First-principles data

When ordered Al1.5Ga0.5CO [No. 6] is calculated with PBE+D3(BJ), the mean distance from Ga to its 4 nearest neighbours is 2.011 Å and the mean distance from Al to its 4 nearest neighbours is 1.956 Å.
We ran LAK on the (010) surface of Sc4AlN5 [Immm] (6.7 Å film) and found that its electron affinity is 2.8 eV.
We ran rSCAN on Cs2CrS2 [Ibam] and found that its density of states within about 0.4 eV of the Fermi level is 0.369 states/eV per atom, its spin polarisation near the Fermi level is 99.99 % and its largest spin moment on one atom is 3.640 μB.
When Zn3Tl3Al2GaO12 [No. 8] is calculated with WC (remark: doubtful: it includes the strain energy of another functional's geometry), the energy of mixing from ZnTlGaO4 and ZnTlAlO4 in the R3m structure is -2.152 meV/atom.
When ordered Mg0.5Zn0.5GeO2 [No. 6] is calculated with PBEsol, the density is 4.473 g/cm³, the mean distance to the nearest neighbour is 1.910 Å, the lattice constant a is 5.246 Å, the lattice constant b is 3.140 Å, the β of the conventional cell is 91.64 ° and the mean distance from Mg to its 3 nearest neighbours is 1.914 Å.
When a B atom occupying a C lattice site in Zr2CSn MAX phase [No. 194] (1 in 8) is calculated with PET-MAD-S 1.6 (machine-learned potential), the substitution energy is 0.9 eV.
We ran PBE on NbTiO4 [No. 119] and found that its energy of formation is -2.8 eV/atom.
We ran PBE on Ag2Al3 [P-3m1] and found that its volume is 18 Å³/atom.
When the (0001) D019 Fe3Ga surface (8.2 Å film) is calculated with PBEsol, the work function is 5.0 eV.
We ran GFN1-xTB (tight binding) on neutral H at an interstitial site in ordered WS1.5Se0.5 [No. 156] (24-atom cell) (remark: doubtful: it relaxed to a cell whose proportions differ from the given one's by over 8%) and found that its calculated widest gap near the Fermi level is 1.024 eV and its calculated gap between filled and empty levels is 0.000 eV.
We ran RPBE on a nanosheet of aluminum nitride and found that its electron affinity is 1.5 eV.
We ran rigid-ion Morse (force field) on the (010) ordered Mg0.5Zn0.5O surface [No. 8] (6.5 Å film) and found that its surface energy is 1.3 J/m2.
When Ca3Ag2AuPSb2 [No. 6] is calculated with WC (remark: doubtful: it includes the strain energy of another functional's geometry), the energy of formation is -0.8 eV/atom.
When the (11-20) GeC5 surface [No. 156] (4.1 Å film) is calculated with SevenNet-0 (machine-learned potential), the surface energy is 0.4 J/m2.
We ran PBEsol on a Sn atom occupying a Bi lattice site in a sheet of ordered BiSbS1.5Te1.5 (1 in 4) (remark: doubtful: the moment doesn't fit the electron count, so bands are partly filled on this k-mesh) and found that its net spin moment of the cell is 0.551 μB and its largest spin moment on one atom is 0.089 μB.
When the (11-20) lithium chloride surface [No. 186] (9.8 Å film) is calculated with r2SCAN+D4, the ionization energy is 7.9 eV.